Simulation summary

Q: What does SevenNet-l3i5 (machine-learned potential) give for Cu3CdZn2O6 (P3m1)?
A: The minimum optical phonon frequency ω_min at the Γ point (imaginary modes negative) is 25.76 cm⁻¹.

Q: What does HISS give for MnPt3O6 (Cmmm) (remark: not the ground state)?
A: The volume per atom is 11 Å³ per atom.

Task: estimate the MACE-MPA-0 (machine-learned potential) result for HfSc2Ru3 (P4/mmm).
Answer: K0 154 GPa

Task: estimate the HISS result for BaRu2BP (I4mm).
Answer: volume per atom 19 Å³ per atom